r²SCAN predicts that CaCu3Ga2 (space group Cmcm) has a resistivity times mean free path along worst axis of 18.8 ×10⁻¹⁶ Ω m². r²SCAN predicts that Zr2Ni2Pd (space group P4/mbm) has an energy of formation of -0.56 eV per atom. r²SCAN predicts that K3TiF8 (space group Cmcm) has a nearest neighbours (Ti–F) of 1.87 Å, a nearest neighbours (F–F) of 1.94 Å and a nearest neighbours (K–F) of 2.58 Å. r²SCAN predicts that BaCu2Si (space group Pmmn) has an elastic constant (C11) of 138 GPa, an elastic constant (C12) of 34.6 GPa, an elastic constant (C13) of 41.2 GPa, an elastic constant (C22) of 87.6 GPa, an elastic constant (C23) of 45.3 GPa and an elastic constant (C33) of 96.0 GPa. r²SCAN gives Rb2SnTe3O12 (space group R-3m) an electrons per atom (filled shells, Rb 4p) of 6.0, a band centre from the valence band top (filled shells, Rb 4p) of -8.34 eV, an electrons per atom (filled shells, Sn 5s) of 0.6, a band centre from the valence band top (filled shells, Sn 5s) of -6.74 eV, an electrons per atom (filled shells, Sn 5p) of 0.9 and a band centre from the valence band top (filled shells, Sn 5p) of -4.23 eV. r²SCAN+rVV10 gives KMgInI4 (space group P2_1/m) a mean Bader charge (K) of 0.85 e, a mean Bader charge (Mg) of 1.65 e, a mean Bader charge (In) of 0.66 e and a mean Bader charge (I) of -0.79 e. r²SCAN predicts that Lu3Ga5O12 (space group Ia-3d) has a shear modulus of 92.2 GPa, a Young's modulus of 237 GPa, a Poisson ratio of 0.28, a density of 7.85 g/cm³, a hydrostatic bulk modulus of 182 GPa and a universal anisotropy index of 0.03. r²SCAN predicts that K4ZnU3N8 (space group R-3m) has a field gradient Vzz (Zn) of 3.69 ×10²¹ V/m², a field gradient's asymmetry (Zn) of 0.00, a quadrupole coupling size (Zn) of 10.9 MHz, a highest NQR line (Zn) of 3.27 MHz, a field gradient Vzz (U) of 74.8 ×10²¹ V/m² and a field gradient's asymmetry (U) of 0.82. r²SCAN+rVV10 gives ZrInBi (space group I4/mmm) a reflectance (450 nm) of 51 %, a reflectance (550 nm) of 54 %, a reflectance (633 nm) of 52 % and a reflectance (650 nm) of 52 %. r²SCAN+U+rVV10 gives RbK2CrCl6 (space group P2_1/c) a volume of 28.1 Å³ per atom. r²SCAN predicts that CaMg5In6 (space group Immm) has an absorption of a small sphere in water (400 to 700 nm) of 9.8 μm²/μm³ and an absorption of a small sphere in water (700 to 1350 nm) of 2.4 μm²/μm³. r²SCAN gives Mg3CoRh2Sn3 (space group P-62m) a log moment slope with log volume of 3.64 and a hydrostatic bulk modulus of 100 GPa. r²SCAN predicts that Ba2Pt4AuIn3 (space group P-4m2) has an electrons per atom (filled shells, Ba 5p) of 6.0, a band centre from the Fermi level (filled shells, Ba 5p) of -13.48 eV, an electrons per atom (filled shells, Pt 5d) of 9.2, a band centre from the Fermi level (filled shells, Pt 5d) of -2.82 eV, an electrons per atom (filled shells, Au 5d) of 9.7 and a band centre from the Fermi level (filled shells, Au 5d) of -4.11 eV. r²SCAN+rVV10 predicts that KLaS2 (space group P6_3/mmc) has a mean electron mass of 0.75 electron masses. r²SCAN predicts that Ca3Pd4Ga4 (space group I-43m) has an electrons per atom (filled shells, Pd 4d) of 9.3, a band centre from the Fermi level (filled shells, Pd 4d) of -3.58 eV, an electrons per atom (filled shells, Ga 4s) of 1.4, a band centre from the Fermi level (filled shells, Ga 4s) of -6.49 eV, an electrons per atom (filled shells, Ga 4p) of 2.5 and a band centre from the Fermi level (filled shells, Ga 4p) of -2.52 eV. r²SCAN gives Ag3BiS3 (space group R-3) a mean Bader charge (Ag) of 0.41 e, a mean Bader charge (Bi) of 1.39 e and a mean Bader charge (S) of -0.87 e.